rhombohedral ordered Ge₁.₅Si₁.₅N₄ [R3, rhombohedral], -4.5% equibiaxial strain in (0001); PBE0@PBE; theoretical band gap 5.6 eV